DFT results

When the CrFe$_3$Sb$_4$ (10$\bar{1}$0) surface [P$\bar{3}$m1, No. 164] (3.4 Å film) is calculated with HSEsol, the total magnetic moment per atom is 1.57 μB per atom.